- Hf3C2N (P-3m1), interstitial Ga: r²SCAN (remark: with one N atom pushed out of its site, with the framework broken) binding energy (BE) of one additional Ga atom -8.15 eV
- Cd$_{2}$TeSe (P$\bar{4}$m2), Ga$_{\mathrm{i}}$: r²SCAN binding energy (BE) of one additional Ga atom -1.92 eV, relaxation volume of one Ga interstitial 24.6 Å3, change in total cell magnetisation on addition of one gallium atom 0.00 μB